Within GGA-PBEsol, a neutral K vacancy (V$_{\mathrm{K}}$) (site 1 of 2) in KTcCl$_3$ (Cc, No. 9) (vs. pure elements, 40 atoms/cell) is found to have an E$_f$ of 2.83 eV. Within HSE06+D3(BJ), a neutral Zr self-interstitial (Zr$_{\mathrm{i}}$) in HfZrTaS$_6$ (P312, No. 149) (vs. pure elements, 27 atoms/cell) (remark: doubtful: it includes the strain energy of another functional's geometry) is found to have an E$_f$ of -2.54 eV. Neutral Sn on the S site (Sn$_{\mathrm{S}}$) (next to 3 Sn) in a sheet of HfSn$_2$S$_3$Se$_3$ (vs. pure elements, 27 atoms/cell) was studied in SevenNet-l3i5 (machine-learned potential), where its E$_f$ equals 0.77 eV. A neutral As vacancy (V$_{\mathrm{As}}$) (site 2 of 2) in Rb$_2$Cd$_5$As$_4$ (Cmcm, No. 63) (vs. pure elements, 44 atoms/cell) was studied in HSE, where its E$_f$ equals 2.42 eV.